Calculated properties

YNi4Al8 (space group I4/mmm); PET-OMat-S (machine-learned potential); formation energy: -0.60 eV atom⁻¹